AuBiSr (space group I4$_1$md)
functional: PBEsol
DOS within ~0.2 eV of E$_F$: 0.427 states/eV per atom

CoDySi$_3$ (space group I4mm), lattice fixed to that of DyIrSi$_3$
functional: r2SCAN
DOS within ~0.2 eV of E$_F$: 0.972 states/eV per atom
spin polarization around the Fermi energy: -69.39 %
maximum spin magnetic moment on a single atom: 4.657 μB

AgAlSr$_2$ (space group P4/mmm)
functional: SG4
remark: doubtful
DOS within ~0.2 eV of E$_F$: 0.704 states/eV per atom

Hf2Au3Li (space group P4mm), on the lattice of Hf2Au3Cu
functional: PBEsol
DOS within ~0.2 eV of E$_F$: 0.511 states/eV per atom
free-carrier plasma energy averaged over all directions: 2.873 eV
basal-plane Drude plasma energy ħω_p: 3.233 eV
Drude plasma energy ħω_p along the c axis: 1.965 eV
bulk resistivity × MFP, directional mean: 25.00 10⁻¹⁶ Ω m²
product of resistivity and electron mean free path in the ab plane: 20.57 10⁻¹⁶ Ω m²